Calculated properties

[r2SCAN meta-GGA] Ca3Ir4Ga4 (I-43m) (remark: metallic, and in good metals electrons carry most of the heat): bulk over shear modulus = 2.72, longitudinal sound speed = 4.49 km/s, transverse sound speed = 2.23 km/s, mean sound speed = 2.50 km/s, Debye temperature = 274 K, minimum lattice thermal conductivity = 0.67 W/(m K)
[r2SCAN meta-GGA] VW₂Cr intermetallic (P4/mmm, no. 123): interband ε2 (0.5 eV) = 63, interband ε2 (0.75 eV) = 46, interband ε2 (1 eV) = 44, interband ε2 (1.25 eV) = 39, interband ε2 (1.5 eV) = 28, interband ε2 (2 eV) = 28
[r2SCAN meta-GGA] titanium niobium aluminum carbide TiNb₃Al₂C₂ (P3m1, no. 156): field gradient Vzz (Ti) = 2.09 ×10²¹ V/m², field gradient's asymmetry (Ti) = 0.00, quadrupole coupling size (Ti) = 12.5 MHz, highest NQR line (Ti) = 2.68 MHz
[r2SCAN meta-GGA] YNi₂Al intermetallic (P6₃/mmc, no. 194): permittivity at 633 nm (ε1) = -2.2, permittivity at 633 nm (ε2) = 15
[r2SCAN meta-GGA] BaCu2Zn3 (P6/mmm): reflectance (450 nm) = 63 %, reflectance (550 nm) = 63 %, reflectance (633 nm) = 69 %, reflectance (650 nm) = 69 %
[r2SCAN+rVV10] potassium lithium zirconium telluride KLiZrTe₃ (P2₁/m, no. 11): formation energy = -1.2 eV/atom
[r2SCAN+U shifted to the HSE06 gap] nickel oxide Ni₁₅O₁₆ (R3̄m, no. 166): refractive index at 589 nm (across c) = 2.48, refractive index at 589 nm (along c) = 2.80
[r2SCAN+rVV10] ordered LiGa₀.₅Al₀.₅Te₂ (I4̄, no. 82): field gradient Vzz (Ga) = 0.29 ×10²¹ V/m², field gradient's asymmetry (Ga) = 0.00, quadrupole coupling size (Ga) = 1.20 MHz, highest NQR line (Ga) = 0.599 MHz, field gradient Vzz (Al) = 0.20 ×10²¹ V/m², field gradient's asymmetry (Al) = 0.00